Crystal & Space group & Functional & Result \\
\hline
MnNi5 & P-62m & HLE17 & net magnetic moment μ 1.08 μB/atom \\
CsICl6 & R-3 & HSE06 & density ρ 2.881 g/cm³; average distance from each atom to its closest neighbor 2.624 Å; unit-cell edge length a 10.16 Å; unit-cell edge length c 9.145 Å; d_avg (Cl site to first-shell neighbours) 2.469 Å \\